First-principles data

- low-density non-crystalline InGaZnO$_4$ (mass density 4.75 g/cm³), O atom (bonded to 1 Ga and 2 Zn; 3.83 Å from the defect) at interstitial H (charge -1; as H on metal; nearest metals Ga at 1.6 Å, Ga at 3.3 Å, Zn at 3.5 Å, Zn at 3.5 Å and Ga at 3.6 Å): HSE06 on r²SCAN geometries (remark: such values missed their lab check; a learned potential made the glass; usually not the lowest form at this charge; includes a lasting rearrangement of the glass) NQCC C_Q for ¹⁷O 4.64 MHz